{"compound": "double perovskite CoO6Sr2Te", "method": "r2SCAN+U", "effective electron mass in the b direction [m_0]": 0.40, "electron effective mass at 27° from the normal to the bc plane [m_0]": 0.45, "me* at 27° from c [m_0]": 0.46}
{"compound": "Cl12CoSc7", "space_group": "R-3, no. 148", "method": "DFT-r2SCAN", "bulk modulus divided by modulus of rigidity": 1.44, "longitudinal wave velocity [km s⁻¹]": 4.42, "S-wave velocity VS [km s⁻¹]": 2.66, "Debye-averaged speed of sound [km s⁻¹]": 2.94, "T_Debye [K]": 306, "κ_min [W/mK]": 0.66}
{"compound": "Fe3PtTi4", "space_group": "P4/mmm, no. 123", "method": "DFT-r2SCAN", "E_form [eV atom⁻¹]": -0.43}
{"compound": "AuCuY", "space_group": "Cmcm, no. 63", "method": "DFT-r2SCAN", "calculated electronic band gap [eV]": 0.00}
{"compound": "AsP2SbZr4", "space_group": "P-6m2, no. 187", "method": "DFT-r2SCAN", "calculated Eg^SOC [eV]": 0.00}
{"compound": "GeNi8Sc3", "space_group": "R3m, no. 160", "method": "DFT-r2SCAN", "imaginary dielectric function ε2 (interband only) at 3 eV": 14, "imaginary dielectric function ε2 (interband only) at 5 eV": 8.7}
{"compound": "C8H2Ag5N5O9", "space_group": "P-1", "method": "r2SCAN+rVV10", "number of electrons in occupied 4d states per Ag atom": 9.8, "occupied Ag 4d band center relative to the valence band maximum [eV]": -2.47, "number of electrons in occupied 2p states per C atom": 2.6, "occupied C 2p band center relative to the valence band maximum [eV]": -4.80, "number of electrons in occupied 2p states per O atom": 4.5, "occupied O 2p band center relative to the valence band maximum [eV]": -3.76}
{"compound": "InP9Sr11", "space_group": "Iba2, no. 45", "method": "DFT-HSE06", "calculated electronic band gap [eV]": 2.02}
{"compound": "NbO6SrU", "space_group": "P-31c, no. 163", "method": "r2SCAN+U", "first-neighbor distance r(Nb–O) [Å]": 2.00, "first-neighbor distance r(U–O) [Å]": 2.15, "first-neighbor distance r(Sr–O) [Å]": 2.57}
{"compound": "SrNiCu", "space_group": "P-6m2", "method": "DFT-r2SCAN", "CIELAB lightness": 76, "redness (a*)": -1, "CIELAB yellow-blue coordinate b*": -3, "CIELAB chroma C*": 4}
{"compound": "Au8Zr", "space_group": "I4/mmm, no. 139", "method": "DFT-r2SCAN", "mean net atomic charge of Zr from Bader analysis [e]": 1.94, "mean net atomic charge of Au from Bader analysis [e]": -0.24}
{"compound": "AlAu3Ga4Sr2", "space_group": "P-4m2, no. 115", "method": "DFT-r2SCAN", "Drude plasma energy ħΩ_p [eV]": 5.20, "vF,rms [×10⁵ m/s]": 7.58, "ρ·λ [×10⁻¹⁶ Ω m²]": 14.2, "minimum plasma energy ħω_p [eV]": 4.04, "ωp,max [eV]": 5.70, "product of resistivity and electron mean free path along the most favourable axis [×10⁻¹⁶ Ω m²]": 11.5}
{"compound": "Ti3NbSn2N2", "space_group": "P3m1", "method": "DFT-r2SCAN", "optical reflectivity R at 450 nm [%]": 51, "optical reflectivity R at 550 nm [%]": 50, "optical reflectivity R at 633 nm [%]": 54, "optical reflectivity R at 650 nm [%]": 55}
{"compound": "SrYRh2Zn", "space_group": "Imm2", "method": "DFT-r2SCAN", "remark": "metallic, and in good metals electrons carry most of the heat", "bulk modulus divided by modulus of rigidity": 2.86, "longitudinal wave velocity [km s⁻¹]": 4.25, "S-wave velocity VS [km s⁻¹]": 2.08, "Debye-averaged speed of sound [km s⁻¹]": 2.33, "T_Debye [K]": 252, "κ_min [W/mK]": 0.62}
{"compound": "C4H14N2O10Te2V2", "space_group": "P21/c", "method": "r2SCAN+U+rVV10 shifted to the HSE06 gap", "refractive index for 589 nm light polarised parallel to the b-axis": 1.92, "real part of the refractive index at 589 nm with the electric field 7° off the a axis": 1.94, "refractive index at 589 nm nearly normal to the ab plane": 2.02}
{"compound": "palladium antimonide (PdSb)", "space_group": "P21/m, no. 11", "system": "121Sb Mössbauer spectrum", "method": "DFT-r2SCAN", "isomer shift (IS) at the Sb site relative to InSb [mm/s]": -1.49, "electric quadrupole interaction parameter eQV_zz for antimony [mm/s]": 2.91, "Vzz(Sb) [×10²¹ V/m²]": -6.65, "EFG asymmetry parameter η at the Sb site": 0.13}
{"compound": "Y2WO6", "space_group": "P212121", "method": "DFT-r2SCAN", "mean Y Bader volume [Å³]": 12.4, "mean W Bader volume [Å³]": 8.6, "mean O Bader volume [Å³]": 13.9}
{"compound": "O6RhRuSr", "space_group": "P312, no. 149", "method": "DFT-r2SCAN", "first-neighbor distance r(Ru–O) [Å]": 1.92, "first-neighbor distance r(Rh–O) [Å]": 1.95, "first-neighbor distance r(Sr–O) [Å]": 2.54}
{"compound": "Co5Sc2Si2Zn", "space_group": "P4/mbm, no. 127", "method": "DFT-r2SCAN", "mean atomic volume [Å³/atom]": 13.1}
{"compound": "Ba3Ga2", "space_group": "Cmmm, no. 65", "method": "DFT-r2SCAN", "elastic shear modulus [GPa]": 9.2, "elastic modulus [GPa]": 23.6, "lateral contraction ratio ν": 0.28, "calculated density [g/cm³]": 4.54, "bulk modulus −V(∂P/∂V) [GPa]": 17.5, "Ranganathan–Ostoja-Starzewski anisotropy index": 1.9}
{"compound": "As2PSeY4", "space_group": "P2/m, no. 10", "method": "DFT-r2SCAN", "ρ × λ (worst axis) [×10⁻¹⁶ Ω m²]": 27.2}
{"compound": "Hf2Ni2Sn", "space_group": "P4/mbm", "method": "DFT-r2SCAN", "Drude plasma energy ħΩ_p [eV]": 3.88, "vF,rms [×10⁵ m/s]": 5.12, "ρ·λ [×10⁻¹⁶ Ω m²]": 17.1, "minimum plasma energy ħω_p [eV]": 2.44, "ωp,max [eV]": 5.77, "product of resistivity and electron mean free path along the most favourable axis [×10⁻¹⁶ Ω m²]": 8.05}
{"compound": "Ac2Hg3O6", "space_group": "C2/m, no. 12", "method": "DFT-r2SCAN", "Vzz(Ac) [×10²¹ V/m²]": 11.6, "EFG asymmetry parameter η at the Ac site": 0.55}
{"compound": "C2Hf4PSb", "space_group": "P-6m2, no. 187", "method": "DFT-r2SCAN", "σ_abs/V for a small spherical nanoparticle in water at λ = 400–700 nm [μm²/μm³]": 18, "σ_abs/V for a small spherical nanoparticle in water at λ = 700–1350 nm [μm²/μm³]": 4.7}